* (1 1 0)-oriented Heusler ZrNi2Ga surface [Fm-3m], 10.7 Å slab: DFT (r2SCAN) work function 3.89 eV
* pyrite-type stannic oxide, tin-site rhodium (Rh_Sn), 1 in every 16 substituted: TM (remark: doubtful: it includes the strain energy of another functional's geometry) substitution energy 3.79 eV
* Mg5PdZn2 [Fmmm], Ag substituting for Pd, 1 in 8: DFT (PBEsol) substitution energy 0.81 eV
* Cd3Zn3Se5Te [P3m1], zinc-site gallium (Ga_Zn) (site 2 of 3), 1 in every 12 substituted: DFT (PBEsol) (remark: doubtful: the moment doesn't fit the electron count, so bands are partly filled on this k-mesh) theoretical gap between the highest occupied and lowest unoccupied levels 0.000 eV